Within DFT (PBEsol), Fe$_2$Co$_2$Ni$_5$ in C2/m is found to have a net moment of 1.3 μB per atom. Within DFT (PBEsol), Co$_3$PdPt$_2$ in Amm2 (antiferromagnetic order between adjacent (110) planes) is found to have a density of states within about 0.4 eV of the Fermi level of 1.634 states/eV per atom and a largest spin moment on one atom of 1.893 μB. Na4GaCl5 in C2/m (-2% biaxial strain in the (001) plane) was studied in hybrid DFT (HSE06), where its lattice constant a equals 13.25 Å, its lattice constant b equals 3.960 Å, its lattice constant c equals 10.14 Å, its density equals 2.428 g/cm³, its mean distance to the nearest neighbour equals 2.806 Å and its shortest distance from Cl to its first shell of neighbours equals 2.766 Å. Within DD-RSH-CAM, C$_2$H$_8$MnN$_2$O$_4$Te$_2$ in P2$_1$/c (8 GPa) is found to have a theoretical band gap of 3.4 eV. Within DFT (PBEsol), BaTiP$_2$ in R-3m is found to have a lowest optical phonon at the zone centre (negative if imaginary) of 113.6 cm⁻¹. Within DFT (PBEsol), Ca2Al3Ga5 in C222 is found to have an energy of formation of -0.4 eV per atom. Pd$_4$In$_3$ in R-3 (+0.75% uniaxial deformation along [1-100]) was studied in DFT (r2SCAN), where its volume equals 17 Å³ per atom. MgRuPtIn in P4/mmm was studied in DFT (PBEsol), where its density of states within about 0.4 eV of the Fermi level equals 0.729 states/eV per atom. Within DFT (r2SCAN), Ag$_2$HfTeO$_6$ in R3 is found to have a volume of 14 Å³ per atom. BaNa$_4$Y$_4$ in I4/mmm was studied in DFT (PBEsol) (remark: without LO-TO splitting), where its top optical phonon equals 154 cm⁻¹. barium hexafluorostannate in Fm-3m (ε_biax = -1.6% in the (111) plane) was studied in G0W0+BSE, where its binding energy of the lowest direct exciton equals 3.316 eV, its energy of the lowest bright exciton equals 7.901 eV and its refractive index at 589 nm with excitons equals 1.357. Within PET-OMat-S (machine-learned potential), Mn$_3$N$_2$ in I4/mmm (under biaxial strain of +1% in the (001) plane) (remark: not the ground state) is found to have a volume of 10 Å³ per atom.